DFT results

crystal; symmetry; case; functional; remark; result
AlAs; F-43m; struck Al lattice atom, PKA bonded to 4 As, 144-atom supercell, T = 0 K, recoil about 3° off [-1-1-1] and 68° from the direction to a bonded neighbor, impact parameter 2.1 Å with the As atom 4.2 Å ahead, single trajectory at a PKA energy of 9.09 eV; r²SCAN; not checked against measurements; stored energy E_stored of the displacement damage after structural relaxation 5.43 eV
Co(CO)3* on CoSi2(111) (Si-terminated) with 5.4 N per nm² pre-adsorbed; -; in-plane cell area 1.12 nm²; rev-vdW-DF2; "this method missed its lab check on clean surfaces; the surface itself rearranges; the layer has a lower arrangement that the search missed; may include a further rebuilding of the surface; the layer is metastable"; formation energy taking Co(s), CH4(g), H2O(g) and H2(g) as the reference states 3.81 eV
phosphorus outdiffusion at silicon-terminated tetragonal MoSi2(112); -; P_sub → P_ads at 1.2 atoms nm⁻², minimum-energy sites, subsurface site taken within the first 2.15 Å; rev-vdW-DF2; "not checked against measurements; a host atom moved far off its site; metastable, as a structure with a displaced host atom lies over 1 eV lower; the saddle leads to a state with a displaced host atom"; "effective barrier for the overall process, ZPE not included 0.08 eV; ΔZPE‡ -0.03 eV"
HF2⁻ attack on Si(SiH3)3-H (a cluster representing silicon) with Si–H cleavage in water; -; with 1 more explicit water and 1 M etchant, adduct-forming associative path; PBE0-D3(BJ)/SMD//B3LYP-D4; "this method missed its lab check; no saddle was found, so a constrained structure stands in for it; with so few waters the separated reactants lie too high, so the etchant seems too reactive"; G(TS2) − G(separated reactants) for the Si–H bond-breaking and H-transfer step at 25 °C 97.9 kJ mol⁻¹
Nb; Im-3m; V on Nb's site at the 1/2⟨111⟩ screw dislocation, Burgers vector 1/2⟨111⟩, line along ⟨111⟩, one defect per 8.5 Å of line; RPBE on PBEsol geometries; the same calculation in r2SCAN missed its lab check in other metals; defect–dislocation binding energy, positive for attraction 0.04 eV
non-crystalline In-Ga oxide of metal composition In:Ga = 1:2; -; "O atom (neighbours Ga at 1.83 Å (which has 3 O), Ga at 1.85 Å (4 O), Ga at 2.19 Å (4 O); 1.78 Å from the defect) at an O vacancy holding one H (charge 0; as H on metal; the missing O was bonded to 3 Ga; nearest metals Ga at 1.6 Å, Ga at 2.2 Å, Ga at 2.6 Å, Ga at 2.8 Å and Ga at 3.1 Å)"; r²SCAN; "a learned potential made the glass; this form is never the stable one in HSE06"; "integrated s spin density within the atom's PAW sphere 0.006 electrons; l = 1 projected spin population in the atom's PAW augmentation sphere 0.082 electrons"
amorphous SiO2 with 4.1 OH/nm²; -; "band of the C-C stretch of CH3 bonded to C (mixed with the C-C stretch of CH2 bonded to C and Si; one mode per cell) at the reacting site after the step O-H* + Si(nPr)(OMe)3 → O-Si(nPr)(OMe)2* + MeOH, in-plane cell area of 1.5 nm²"; rev-vdW-DF2; "one small patch, and a learned potential made the glass; the product may have lower forms"; average length of the bonds undergoing the stretching vibration 1.528 Å
transition state of fluorine in-diffusion at the aluminum-terminated NiAl(100) surface; -; F overlayer of 4.5 nm⁻² (3/cell), least-bound adatom between its lowest-energy sites at depth ≤ 2.15 Å and at 2.15–4.3 Å, the rest remaining on the surface; rev-vdW-DF2; -; "max. host atom displacement (combined effect of all F in the cell) 0.49 Å; energy cost of the host-lattice distortion caused by all F atoms in the cell together 2.01 eV"
amorphous Ga-Zn oxide (Ga:Zn = 2:1); -; Zn atom (bonded to 4 O at 1.87 to 2.14 Å), defect-free, quenched sample 4; r²SCAN; "such values missed their lab check; a learned potential made the glass"; "C_Q(⁶⁷Zn) 30.2 MHz; ηQ 0.54"
tetragonal TiBaO3; P4mm; interstitial potassium atom, growth conditions chosen to minimise the dopant's formation energy, K chemical potential 0 eV referenced to the element; r²SCAN with HSE06 band edges + a hydrogenic model with r²SCAN's band mass; "the perfect host is probably unstable at 0 K; a lower state may be missing; not checked against measurements"; formation energy in the 0 charge state with the Fermi level at the valence band maximum 6.43 eV
bilayer MoSSe with the S–S interface (Se–Mo–S/S–Mo–Se) and AbA BcB stacking; -; biaxial strain of -4%, stacking sequence read from the bottom up, capital letters denote anions; rev-vdW-DF2; not checked against measurements; "E_VBM − E_vac (top side) -5.149 eV; EC − E_vac,top -4.035 eV"
cubic Y2O3; -; copper at the yttrium position, charge +1, spin 1/2, on the Y site with 6 O at a mean 2.28 Å, about C1 symmetry, nucleus: Cu with 4 O at 1.86 to 1.91 Å, part of the defect, 3.23 Å from the atom with the most spin; PBEsol on HSE06 geometries; -; spin density integrated over the atom's Voronoi cell 0.011 electrons